Task: estimate the optB88-vdW//rev-vdW-DF2 result for the bond-breaking step that turns adsorbed AlH₂Cl into adsorbed AlH₂ plus chlorine adatom on Al/Ru-terminated RuAl(110) (remark: this method puts whole depositions too far uphill).
Answer: ΔE of reaction with adsorbates at infinite separation 0.77 eV

Q: What does hybrid DFT (HSE06) give for an added Cl atom (bonded to 1 Si at 2.07 Å; 0.4 Å into the amorphous SiO2 from the Si0.5Ge0.5/SiO2 interface at the channel's upper face) at a Si dangling bond (backed by one Ge, one O and one Si) with added Cl (charge 0; 0.2 Å into the Si0.5Ge0.5 from the Si0.5Ge0.5/SiO2 interface at the channel's upper face) in a stack of HfO₂/SiO₂ on (001) Si₀.₅Ge₀.₅ coherently strained to silicon (remark: one small model of the interface; the alloy is an ordered stand-in)?
A: The ground-state Cl partial charge from intrinsic atomic orbitals is -0.28 e.